Computed values

Compound, Space group, Case, Functional, Mean distance to the nearest neighbour [Å], Distance between the film's outermost nuclei [Å], Shortest distance between two atoms [Å]
orthorhombic NiRuTi2Ge2, Pmn2_1, "(100) face, 3.8 Å slab", r²SCAN, 2.370, 2.784, 2.326